According to PET-OMAD-S (machine-learned potential), W2SiC (P4/mmm) has a shear modulus (VRH average) of 58.69 GPa, a VRH Young's modulus of 163.8 GPa, a C11 of 337.0 GPa, a C12 of 309.0 GPa, a C13 of 139.3 GPa and a C33 of 497.7 GPa. At the PET-OMAD-S (machine-learned potential) level, A15 AlV3 (remark: doubtful: the cell is unstable against strain in DFT) shows a shear modulus (VRH average) of 27.40 GPa, a VRH Young's modulus of 77.46 GPa, a C11 of 177.5 GPa, a C12 of 135.2 GPa, a C44 of 32.56 GPa and a Hill-averaged Poisson ratio of 0.413. According to DFT-LDA, In4BP4As (Imm2) has a shear modulus (VRH average) of 30.67 GPa, a VRH Young's modulus of 81.27 GPa, a Hill-averaged Poisson ratio of 0.325, an empirically predicted hardness HV of 4.632 GPa, a longitudinal acoustic velocity (polycrystalline average) of 4.868 km s⁻¹ and a transverse wave speed cT in a polycrystalline solid of 2.480 km s⁻¹. At the rVV10 level, GeBi2In2Te7 (P-3m1) shows a shear modulus (VRH average) of 13.83 GPa, a VRH Young's modulus of 36.57 GPa, a C11 of 62.01 GPa, a C12 of 26.59 GPa, a C13 of 23.76 GPa and a C33 of 42.49 GPa. According to MACE-MPA-0 (machine-learned potential), In2BSb3 (P-3m1) has a shear modulus (VRH average) of 5.82 GPa, a VRH Young's modulus of 16.18 GPa, a C11 of 57.07 GPa, a C12 of 32.12 GPa, a C13 of 18.30 GPa and a C33 of 19.45 GPa. According to MACE-MPA-0 (machine-learned potential), ordered Hf0.5Zr0.5GeO4 (Cm) has a shear modulus (VRH average) of 55.87 GPa, a VRH Young's modulus of 150.0 GPa, a Hill-averaged Poisson ratio of 0.342, a longitudinal acoustic velocity (polycrystalline average) of 6.268 km s⁻¹, a transverse wave speed cT in a polycrystalline solid of 3.072 km s⁻¹ and a θD from the mean sound velocity of 440.4 K. At the MACE-MPA-0 (machine-learned potential) level, NbCrN2 (P-6m2) (remark: not the ground state) shows a shear modulus (VRH average) of 98.75 GPa, a VRH Young's modulus of 259.0 GPa, a C11 of 445.1 GPa, a C12 of 186.3 GPa, a C13 of 135.0 GPa and a C33 of 306.2 GPa. According to PBE+D3, chalcopyrite ZnGeAs2 has a shear modulus (VRH average) of 38.08 GPa, a VRH Young's modulus of 96.70 GPa, a C11 of 103.8 GPa, a C12 of 53.06 GPa, a C13 of 53.12 GPa and a C33 of 103.7 GPa. At the SevenNet-0 (machine-learned potential) level, ordered Hf0.5Zr0.5NbN2 (P2/m) shows a shear modulus (VRH average) of 65.71 GPa and a VRH Young's modulus of 181.6 GPa. At the DFT-LDA level, MoSn2 (P6222) (on the lattice of MoPb2) shows a shear modulus (VRH average) of 48.97 GPa, a VRH Young's modulus of 121.0 GPa, a C11 of 118.7 GPa, a C12 of 33.53 GPa, a C13 of 54.85 GPa and a C33 of 189.3 GPa. At the SevenNet-0 (machine-learned potential) level, ZrGeO4 (P2_12_12) shows a shear modulus (VRH average) of 69.57 GPa and a VRH Young's modulus of 185.3 GPa. At the GGA-PBEsol level, full-Heusler Fe2VSi (remark: doubtful) shows a shear modulus (VRH average) of 67.53 GPa, a VRH Young's modulus of 187.0 GPa, a C11 of 301.3 GPa and a Hill-averaged Poisson ratio of 0.385.